Computed values

TASK gives interstitial O near the interface of Al2O3 on Al0.25Ga0.75N(0001) (0.9 Å into the amorphous Al2O3 from interface 1, the Ga face, (0001), of Al0.25Ga0.75N against Al2O3, bonded to 3 Al at charge +1, bonded to 3 Al at charge -2) (remark: one site in one model; the defect moves or rebonds away from this site; the same calculation in HSE06 missed its lab check) an ε(0/-2) − E$_{VBM}$, Al$_{0.25}$Ga$_{0.75}$N of 1.08 eV.